DFT results

Crystal & Method & Remark & Energy change of the surface reaction, each species adsorbed on its own [eV] \\
\hline
decomposition of surface-bound CH$_{3}$CH to surface-bound CH$_{3}$C and hydrogen adatom on Ru(0001) & r2SCAN+rVV10//rev-vdW-DF2 & not checked against measurements & -0.79 \\